Simulation summary

compound; symmetry; theory; remark; ΔHf [eV/atom]
Mg2SSe; P3m1; DFT-PBEsol; -; -1.31
TaTi2C2Si; P-6m2; LAK; doubtful: it includes the strain energy of another functional's geometry; -0.76
half-Heusler FeSbTa; No. 216; DFT-PBE; -; -0.27
Cr7Ag6O14; R-3; PBE+U; -; -1.59
GeHgNa2O4; No. 25; SCAN; doubtful: it includes the strain energy of another functional's geometry; -1.29
Si4Ta3W; No. 25; PET-MAD-S 1.6 (machine-learned potential); doubtful: it relaxed to a cell whose proportions differ from the given one's by over 8%; -0.20
LaMg2Mn; No. 123; DFT-PBE; doubtful: it includes the strain energy of another functional's geometry; 0.15
CMoNZr; No. 123; AM05; -; -0.78